First-principles data

At the DFT-r2SCAN level, InMnN2 [I-42d, No. 122] shows an enthalpy of formation of -0.16 eV per atom.
At the DFT-r2SCAN level, Sn3MoTi5 [P6_3/mcm, No. 193] shows a volume of 18.1 A^3/atom.
According to DFT-HSE06, KBaZnAlTe4 [I222] has a calculated minimum direct band gap of 2.70 eV.
At the DFT-r2SCAN level, GaPtBa2O2 [P4/nmm, No. 129] shows a shear modulus G of 40 GPa and a Young's modulus of elasticity of 105 GPa.
According to r2SCAN+D4, ZrAs3 [P2_1/m, No. 11] (non-spin-polarized) has a density ρ of 6.47 g/cm³ and a DOS(E_F) of 0.154 per eV per atom.
At the r2SCAN+rVV10 level, a neutral Ga vacancy in K7Ga9S16 [P1] (Ga-rich) shows an E_form of 0.80 eV.
According to the study of adsorption in HSE06 (starting from r2SCAN+rVV10's structures), the (010) surface plane of RhSc3S6 [C2/c, No. 15] has a hybrid-DFT (HSE06) adsorption energy for *H of 1.08 eV.
At the DFT-r2SCAN level, Rh2AlSi2 [P-3m1] shows a net magnetization of 0.00 Bohr magnetons per atom.
At the r2SCAN, from the Fermi surface level, Al3FeTa2 [P6_3/mmc, No. 194] shows a mean plasma energy ħω_p of 2.60 eV.
At the DFT-r2SCAN level, the (001) surface plane of Nb2Ti2N3 [Pmma, No. 51] shows a specific surface energy of 1.77 J/m².
At the DFT-r2SCAN level, Ti4MgC3N2 [C2/m, No. 12] shows a shear modulus G of 189 GPa and a Young's modulus of elasticity of 450 GPa.
According to DFT-r2SCAN, Al2Tl4SiTe2S5 [P-1, No. 2] has a volume of 29.9 A^3/atom.
According to DFT-HSE06, CuPSe2 [C2/c, No. 15] has a calculated minimum direct band gap of 1.73 eV and a calculated SOC-corrected band gap of 1.25 eV.
At the a search for surface states (r2SCAN) level, InMg4PTe4 [P2_1, No. 4] (remark: may differ on a face or cut of like energy) shows a calculated in-gap extent of unoccupied surface states below the bulk CBM of 0.00 eV, a calculated extension of filled surface states into the gap from the valence band edge of 0.15 eV and a calculated portion of the bandgap spanned by surface states of 0.15 eV.
At the r2SCAN+rVV10 level, Mg9Sb2Te6 [P-42m] shows a calculated band-gap energy of 1.35 eV.
According to r2SCAN+rVV10, the (310) surface plane of MgK2Cl4 [Fd-3m, No. 227] has a specific surface energy of 0.33 J/m².